DFT results

[DFT-HSE06] monoclinic ordered Sc₀.₁₂₅Al₀.₈₇₅N in Cm, Be_Al defect, ordered-alloy cell, site 2a, N coordination number 4, mean interatomic distance to these N atoms 1.91 Å (remark: the carriers may be the host's own; a charge may not be stable; not checked against measurements): maximum stable charge state, q_max = 1 e
[scalar-relativistic r2SCAN] Kr–I pair (neutral atoms, isolated), lowest electronic state found, head-on collision, vs. center-of-mass energy (remark: not checked against measurements): classical turning point at 1 eV = 2.571 Å, classical turning point at 3 eV = 2.279 Å, classical turning point at 10 eV = 1.926 Å, classical turning point at 30 eV = 1.590 Å, classical turning point at 100 eV = 1.245 Å, classical turning point at 300 eV = 0.951 Å
[RPBE//r2SCAN+rVV10] alpha-cristobalite SiO₂ (101) surface, single silanol coverage 4.9 /nm², reaction O-AlMe2* + H2O → O-AlMe(OH)* + CH4 (co-reactant's ligand exchange; following O-H* + AlMe3 → O-AlMe2* + CH4; the grafted Al is bonded to one O and one OH of the surface), A = 1.63 nm² per surface cell (remark: not checked against measurements): E_ads of the unreacted molecule (negative = bound) = -0.72 eV, E(separated products) − E(separated reactants) = -1.50 eV, reaction energy from separated reactants to separated products, best site found = -1.82 eV, ΔE_rxn from the separated reactants to the adsorbed products, prior to desorption = -1.03 eV
[DFT-r2SCAN] amorphous InGaZnO₄ (a-InGaZnO₄), In atom (bonded to 6 O; 3.70 Å from the defect) at interstitial H (charge -1; as H on metal; nearest metals In at 1.8 Å, Zn at 2.0 Å, Ga at 2.9 Å, Ga at 3.0 Å and Ga at 3.2 Å) (remark: not checked against measurements; a learned potential made the glass; usually not the lowest form at this charge; includes a lasting rearrangement of the glass; without the cell's charged background, about 0.2 eV higher per unit of positive charge; with the core hole its sign may differ): In 1s BE shift (initial state only) vs. mean In BE of the defect-free film = -0.27 eV, ΔEB(In 1s, initial state) with respect to the same site in the defect-free cell = -0.06 eV
[r2SCAN+rVV10] clean W(110), tetrakis(ethylmethylamido)hafnium adsorbed on a full inhibitor layer of butanal (bound by butanal → C4H7O* + ½ H2; 4.0 per nm²), A = 1.48 nm² per cell (remark: not checked against measurements): adsorption energy for molecular (undissociated) adsorption, negative if favourable = -0.75 eV
[harmonic transition-state theory on optB88-vdW//rev-vdW-DF2] reaction SiH2I* → SiHI* + H* on Si-terminated ZrSi2(021) (axes c < a < b) (remark: the same calculation in rev-vdW-DF2 missed its lab check on barriers): 200 °C forward rate constant, log10(k/s⁻¹) = 7.2, 300 °C forward rate constant, log10(k/s⁻¹) = 8.2, 400 °C forward rate constant, log10(k/s⁻¹) = 8.9, common logarithm of the rate constant of the back reaction in s⁻¹ per site, at 300 °C and unit coverages = 5.4
[optB88-vdW//rev-vdW-DF2] acac adsorbed on Ir(111), acac: acetylacetonate (remark: the same calculation in rev-vdW-DF2 missed its lab check): ΔEf (vs. CH₄(g), H₂O(g), H₂(g)) = 4.10 eV
[transition-state theory on r2SCAN+rVV10] clean Mo(110), reaction [C6H5N]H* + SiH2(NEt2)2 → [C6H5N]SiH2(NEt2)* + HNEt2 (SiH2(NEt2)2 = bis(diethylamino)silane) at a full inhibitor layer of aniline (bound by aniline → C6H6N* + ½ H2; 2.6 per nm²), cell footprint 1.54 nm², gas pressure set to 10 Pa (remark: not checked against measurements; an unconfirmed saddle; with estimated vibrations): log10 of the net rate per site in s⁻¹ at 150 °C, ignoring competing reactions = -14.6, log10 of the net rate per site in s⁻¹ at 250 °C, ignoring competing reactions = -12.5, log10 of the net rate per site in s⁻¹ at 350 °C, ignoring competing reactions = -11.0
[DFT-HSE06] m-HfO₂, C_O–F_O pair, lowest-energy configuration for each charge state (remark: the pair may not be bound; not checked against measurements): trap level Et − Ev (+4/+2) = 2.59 eV
[PBE0-D3(BJ)//ωB97X-D3(BJ)] dissociative attachment process e + RuO₂I → O + RuOI⁻ in the gas phase (remark: not checked against measurements): reaction threshold energy from thermochemistry at 0 K = 2.22 eV
[ωB97M-V//ωB97X-D3(BJ)] gas-phase dissociative electron attachment e⁻ + SH(NEt2) → SH + NEt2⁻ (remark: not checked against measurements): reaction threshold energy from thermochemistry at 0 K = 1.85 eV
[r2SCAN+SOC] D022 VAl₃, TiAl3 prototype, Pearson symbol tI8 (remark: not checked against measurements): ρλ along the a axis at constant λ = 115 ×10⁻¹⁶ Ω m², ρ₀λ product along c (constant mean free path approximation) = 68.0 ×10⁻¹⁶ Ω m², ρλ averaged over directions at constant λ = 93.3 ×10⁻¹⁶ Ω m²